Computed values

Si0.5Ge0.5(100)-(2×1), with one F on each dimer atom, etch step (*Ge)2SiF2 + F2(g) → (*Ge)SiF3 + *GeF (F2 breaking the Si-Ge back bond; once the site has reacted with 1 F2), 1.22 nm² cell, Si site starting with 1.58 and 1.59 Å bonds to F and 2.37 and 2.37 Å bonds to Ge | HSE06-D3(BJ)//r2SCAN+rVV10 (remark: not checked against measurements; one random arrangement of the alloy) | adsorption energy before reaction (negative if bound) -0.05 eV | reaction energy (from the separated reactants to the product) -6.71 eV | reaction energy (from the separated reactants to the product, at the best site found) -6.89 eV
Cl-passivated Si(100)-2×1 with each dimer atom bonded to one Cl, reaction Cl* + Si2H6 → H* + SiH2(SiH3)Cl, supercell area of 1.18 nm² | rev-vdW-DF2//r2SCAN+rVV10 (remark: not checked against measurements) | reaction energy (from the separated reactants to the adsorbed products) 0.01 eV | reaction energy (from the separated reactants to the separated products) 0.02 eV | desorption energy of the gaseous product 0.00 eV
reduced-density amorphous InGaZnO4 (ρ = 4.75 g cm⁻³), O atom (neighbours Ga at 1.78 Å (which has 4 O), Zn at 2.03 Å (4 O), In at 2.07 Å (4 O)), pristine, quenched model 3, 1 eV broadening, energies calibrated against the measured ZnO peak | r2SCAN with a full core hole (remark: such values missed their lab check; a learned potential made the glass) | onset of the O K-edge absorption (where the cross-section reaches 0.25 Mb) 531.72 eV | centroid of the O K-edge absorption (over 528 to 548 eV) 538.63 eV | peak energy of the O K-edge absorption (1st of 3 peaks) 533.6 eV | peak energy of the O K-edge absorption (2nd of 3 peaks) 536.1 eV | peak energy of the O K-edge absorption (3rd of 3 peaks) 544.2 eV
bare RuAl(110) surface, O atom (bonded to H and C, and to Ru of the surface) of intact adsorbed CF3COOH, surface concentration Γ = 1.00 nm⁻² | RPBE ΔSCF on r2SCAN+rVV10 geometries (remark: its lab check passed, but had no case like this) | core-level O 1s binding energy (from the Fermi level, calibrated to one measured line) 533.35 eV
gaseous AlCpCl2, name: dichloro(cyclopentadienyl)aluminium | binary-encounter-Bethe (BEB) theory on Hartree-Fock orbitals with an ωB97M-V threshold (remark: not checked against measurements) | total electron-impact ionization cross section at 70 eV 18.8 Å² | total electron-impact ionization cross section at 100 eV 18.1 Å² | total electron-impact ionization cross section at 200 eV 14.1 Å² | total electron-impact ionization cross section at 500 eV 8.17 Å² | total electron-impact ionization cross section at 1000 eV 4.92 Å²
3C-SiC, cadmium substitutional on carbon (CdC) | HSE06 (remark: a further charge may be stable) | highest stable charge 4 e | lowest stable charge 0.00 e
Si-C cleavage by HF2⁻(aq) in Si(OH)3-C(SiH3)3 (cluster model for SiC or SiCO), extra explicit waters: 3, etchant: 1 M, mechanism: associative | r2SCAN-D4/SMD//B3LYP-D4 (remark: this method missed its lab check; the change with temperature is unreliable) | log10 of the Eyring rate per bond in s⁻¹ (80 °C, 1 mol/L of etchant) 0.9
alpha-quartz SiO2 [P3221], As on Si's site next to C on Si's site, charge 0, spin 1/2, about C1 symmetry, nucleus: C with 4 O at 1.38 to 1.40 Å, part of the defect, 2.95 Å from the atom with the most spin | HSE06 (remark: this charge is never the stable one) | isotropic ¹³C hyperfine coupling a -11.1 MHz | axial ¹³C hyperfine coupling b (A∥ = a + 2b) 1.94 MHz | net spin on the atom (in its Voronoi cell) -0.001 electrons | net s spin on the atom (in its PAW sphere) -0.002 electrons | net p spin on the atom (in its PAW sphere) -0.003 electrons
hydroxylated monoclinic HfO2(-111) surface (2.3 terminal OH/nm², 2.3 bridging OH/nm²), surface O atom (bonded to H and Hf, and to Zr of the adsorbate; 0.1 Å above the adsorbate-free surface's top heavy atom) beside the adsorbed product of the step O-H* + ZrCl4 → O-ZrCl3* + HCl, surface concentration Γ = 0.76 nm⁻² | r2SCAN on r2SCAN+rVV10 geometries (remark: the product may have lower forms) | Bader charge of O (ground state) -1.34 e | Bader charge of O (with the core hole, counting its charge) -0.84 e
MoSi2 [I4/mmm] | PBEsol on rescaled r2SCAN geometries (remark: not checked against measurements) | bulk ballistic conductance per area at 300 K (along [010]) 0.118 ×10¹⁵ S/m²
InGaZnO4 (R3m) containing 1.4×10²¹ cm⁻³ of Se_O defects (2.78% of O sites), crystal with Ga and Zn in separate layers, periodic array of neutral dopants, site beside 1 Ga and 3 Zn, at the undoped r2SCAN lattice, site symmetry m, no spin-orbit coupling | HSE06 on r2SCAN geometries (remark: not checked against measurements; another form is close in energy, and other methods may prefer it; the valence band edge is ill-defined) | computed mean energy of the impurity band in the gap (above the valence band edge) 0.64 eV | computed bottom of the impurity band in the gap (above the valence band edge) 0.53 eV | computed top of the impurity band in the gap (above the valence band edge) 0.81 eV | filling of the impurity band in the gap 100 % | share on Se of the impurity band in the gap 37 % | share on Se's neighbors of the impurity band in the gap 16 %
AlBrI2 adspecies on the Al termination of Al3Ta(110) | rev-vdW-DF2 | shortest bond from adsorbate Al to surface Ta 2.69 Å | shortest bond from adsorbate Al to surface Al 2.91 Å | shortest bond from adsorbate Br to surface Al 2.61 Å | shortest bond from adsorbate I to surface Al 2.92 Å | Al-Br bond length within the adsorbate 2.50 Å | longest Al-I bond length within the adsorbate 2.72 Å
Zn atom dissolved interstitially in amorphous Al2SiO5, q = +2, EF = Eg/2 above the VBM, average of the lowest-energy sites of all cells | PBEsol on r2SCAN geometries (remark: not checked against measurements; a learned potential made the glass) | solution energy (against bulk Zn) 0.64 eV | solution energy (against a free Zn atom) -0.95 eV
non-crystalline In-Ga oxide of metal composition In:Ga = 1:2, O atom (bonded to 2 In and 2 Ga at 1.86 to 2.56 Å), non-defective cell, melt-quench realization 1 | r²SCAN (remark: such values missed their lab check; a learned potential made the glass) | quadrupole coupling C_Q of ¹⁷O 3.68 MHz | field-gradient asymmetry η 0.63
bare Si(001)-2×1 surface, reaction AsH3(g) → AsH2* + H* (dissociative adsorption; AsH2 goes to the Si atom and H to the Sn atom) at the two atoms of one dimer (bare Si and bare Sn), surface supercell of 2.36 nm² | transition-state theory on rev-vdW-DF2//r2SCAN+rVV10 (remark: r2SCAN+rVV10 missed its lab check on barriers; a lower path may exist) | log10 of the rate of crossing the barrier in s⁻¹ (from the gas at 1 Torr, per free site, 400 °C) 2.3 | log10 of the rate of crossing the barrier in s⁻¹ (from the gas at 1 Torr, per free site, 600 °C) 2.3 | log10 of the rate of crossing the barrier in s⁻¹ (from the gas at 1 Torr, per free site, 800 °C) 2.4 | log10 of the rate of crossing the barrier in s⁻¹ (from the gas at 1 Torr, per free site, 1000 °C) 2.5 | log10 of the rate constant of crossing the barrier in s⁻¹ (from the adsorbed state, 400 °C) 6.3 | log10 of the rate constant of crossing the barrier in s⁻¹ (from the adsorbed state, 600 °C) 7.8
R3m InGaZnO4 with Ta substituted for 6.25% of the Ga atoms (7.7×10²⁰ cm⁻³), crystalline, Ga and Zn in distinct layers, ordered neutral dopants, lattice constants fixed at pristine r2SCAN values, SOC neglected | LAK on r2SCAN geometries (remark: not checked against measurements) | Fermi level above the conduction band edge (undoped host with as many electrons in rigid bands) 1.387 eV | density of states at the Fermi level (undoped host with as many electrons in rigid bands) 2.2e+21 per eV per cm³
bare W(110) surface, surface W atom (bonded to H and 10 W, and to Mo of the adsorbate; level with the adsorbate-free surface's top heavy atom) beside reacted Mo(NMe2)4 (split into C8H22MoN4 (on W) and 2 × H (on W)), surface concentration Γ = 0.88 nm⁻² | r2SCAN on r2SCAN+rVV10 geometries (remark: other products may be lower) | Bader charge of W (ground state) 0.16 e | Bader charge of W (with the core hole, counting its charge) -0.48 e
gaseous Mg(NH2)⁻, singlet, anion of: amidomagnesium | ωB97X-D3(BJ) | harmonic wavenumber (mode 1 of 6 in ascending order) 219 cm-1 | harmonic wavenumber (mode 2 of 6 in ascending order) 360 cm-1 | harmonic wavenumber (mode 3 of 6 in ascending order) 539 cm-1 | harmonic wavenumber (mode 4 of 6 in ascending order) 1537 cm-1 | harmonic wavenumber (mode 5 of 6 in ascending order) 3499 cm-1 | harmonic wavenumber (mode 6 of 6 in ascending order) 3590 cm-1
antipolar orthorhombic (Pbca) Hf0.5Zr0.5O2 with Ce on 18.8% of the cation sites, stress-free, one quasi-random Hf13Zr13Ce6O64 cell | r2SCAN+rVV10 | shortest edge of the pseudocubic cell 5.109 Å | middle edge of the pseudocubic cell 5.146 Å | longest edge of the pseudocubic cell 5.291 Å
interstitial H in a stack of orthorhombic Hf0.5Zr0.5O2 between TiN(111) electrodes, 2.6 Å into the electrode, measured from interface 1, 6.3×10¹³/cm² | r²SCAN (remark: one site in one model; the oxide holds a little charge at the Fermi level; only its sign was checked against measurements) | shift of the electron barrier (positive if the effective work function rises) -0.01 eV
the gas-phase dissociation CF3CH=CF2 → CF2=CH + CF3, parent molecule: 1,1,3,3,3-pentafluoropropene | ωB97M-V//ωB97X-D3(BJ) (remark: not checked against measurements) | bond dissociation energy at 0 K 4.84 eV
reaction CH3C(C)CC(CH3)CHO* + O* → CH3C(C)CC(CH3)CO* + OH* on the Ru(10-11) surface | optB88-vdW//rev-vdW-DF2 (remark: not checked against measurements) | reaction energy (each species adsorbed separately) 0.07 eV
Cl on O's site in amorphous In-Ga-Zn oxide (In:Ga:Zn = 2:3:1), at an O site originally bonded to Ga at 1.87 Å, Ga at 2.04 Å, In at 2.26 Å, In at 2.41 Å | HSE06 (remark: a learned potential made the glass; not checked against measurements; one site in one model; may include the glass's own relaxation) | transition level below conduction band (+1/-1) -0.80 eV
polar orthorhombic (Pca21) HfO2 with Mg on 3.12% of the cation sites and compensating vacancies on 1.56% of the O sites, zero external stress, single Hf31MgO63 SQS cell, concerted ferroelectric switching by O migration across the cation layers via Pbcm | HSE06 on r2SCAN+rVV10 geometries | computed band gap (at the transition state) 5.05 eV